DFT results

The (0001) surface of Ta2AlC MAX phase (space group P63/mmc) was studied in r2SCAN meta-GGA, where its specific surface energy equals 2.56 J m-2.
Within r2SCAN meta-GGA, a (10-10)-oriented hexagonal molybdic anhydride surface (space group #185) (remark: may be polar) is found to have a specific surface energy of 1.59 J m-2.
Within r2SCAN meta-GGA, a (11-21)-oriented hexagonal Zr5Al3C surface (space group #193) is found to have a specific surface energy of 1.95 J m-2.
Within r2SCAN meta-GGA, the (010) surface of In4Ga2O9 (space group C2/c) is found to have a specific surface energy of 1.19 J m-2.
a (010)-oriented orthorhombic Sc2SiSe surface (space group #63) was studied in r2SCAN meta-GGA, where its specific surface energy equals 0.31 J m-2.
a (100)-oriented monoclinic CaGe surface (space group #14) was studied in r2SCAN meta-GGA, where its specific surface energy equals 0.55 J m-2.
Within r2SCAN meta-GGA, a (2-1-13)-oriented rhombohedral Pt8Zn surface (space group #148) is found to have a specific surface energy of 1.61 J m-2.
Within r2SCAN meta-GGA, the (102) surface of TiMo2Au (space group P42/mmc) is found to have a specific surface energy of 2.33 J m-2.
Within r2SCAN meta-GGA, a (100)-oriented half-Heusler MnPtSb surface is found to have a specific surface energy of 1.24 J m-2.
Within r2SCAN meta-GGA, a (11-25)-oriented hexagonal ScMo3N6 surface (space group #182) is found to have a specific surface energy of 0.91 J m-2.
Within r2SCAN meta-GGA, a (10-1)-oriented monoclinic Ba2BiTaO6 surface is found to have a specific surface energy of 0.73 J m-2.
a (011)-oriented monoclinic aluminium antimonate surface (space group #13) was studied in r2SCAN meta-GGA, where its specific surface energy equals 1.57 J m-2.
Within r2SCAN meta-GGA, the (10-11) surface of GdRh3 (space group R-3m) is found to have a specific surface energy of 1.90 J m-2.
Within r2SCAN meta-GGA, a (100)-oriented cubic ZrTaCo4 surface (space group #216) is found to have a specific surface energy of 2.58 J m-2.
a (10-2)-oriented monoclinic LiCa3AlAs2Se2 surface (space group #10) was studied in r²SCAN+rVV10 (remark: may be polar), where its specific surface energy equals 0.86 J m-2.
Within r2SCAN meta-GGA, a (0001)-oriented hexagonal Sr2La3Ge3 surface (space group #193) is found to have a specific surface energy of 0.63 J m-2.